BaPO3 [P2_1/c], +3% uniaxial strain along [100] by AM05 => hole effective mass (harmonic mean over directions) 3.166 m0
L10 PtZn [P4/mmm], at 12 GPa by PBE => lowest zone-centre optic mode frequency (negative when imaginary) 173.4 cm-1
delta-Pd2Al3 [P-3m1], +3% biaxial strain in the (11-20) plane by PET-OMat-S (machine-learned potential) => total energy per atom referenced to zero strain 18.60 meV atom⁻¹, mean in-plane normal stress in the tension-positive convention 5.759 GPa
cristobalite-like BPO4, -0.8% biaxial strain in the (001) plane by PBEsol => total energy per atom referenced to zero strain 0.610 meV atom⁻¹, mean in-plane normal stress in the tension-positive convention -0.665 GPa